formula & space group & theory & density of states N(E) averaged over approximately E$_{F}$ ± 0.2 eV [states/eV per atom] \\
\hline
Al2 La1 Si2 Sr1 & P$\bar{3}$m1, no. 164 & WC & 0.416 \\
ZrTa2Ge2Si4 & C222 & AM05 & 0.215 \\